Computed values

Compound & Space group & System & Method & Lattice constant a [Å] & Lattice constant c [Å] & Density [g/cm³] & Mean distance to the nearest neighbour [Å] & Shortest distance from Co to its first shell of neighbours [Å] & Longest distance from Co to its first shell of neighbours [Å] \\
\hline
Ta2MoCo9 & R3m & +1.6% biaxial strain in the (0001) plane & DFT (PBEsol) & 5.147 & 18.22 & 11.78 & 2.464 & 2.411 & 2.737 \\